Crystal & Case & Method & Remark & Initial-state part of the Al 2p3/2 shift (relative to Al bonded to O and 2 C in gaseous AlMe2(OiPr), after adding the adsorbate-free surface's work function) [eV] \\
\hline
TiN(111), with a full layer of NH in the places of the next N & Al atom (bonded to O and 2 C, and to N of the surface) of intact adsorbed AlMe2(OiPr), coverage 1.08 per nm² & r²SCAN ΔSCF on r²SCAN+rVV10 geometries & not checked against measurements; an idealized termination & -1.96 \\